With r²SCAN, we obtain for the He_i defect in orthorhombic TiSi2 [Cmcm] (lowest-energy site, He coordinated by 5 Si, relative to He gas) (remark: not checked against measurements) a solution energy (without zero-point energy) of 4.10 eV and a solution energy (with zero-point energy) of 4.23 eV.

Calculations on a freestanding [110]-oriented nanowire, 2.03 nm in diameter, of cubic Al3Sc [Pm-3m] (110 atoms/cell, cell formula Al82Sc28) with RPBE on rescaled r2SCAN geometries (remark: a slightly lower magnetic state may exist) yield a density of states at the Fermi level of 0.581 states/(eV atom).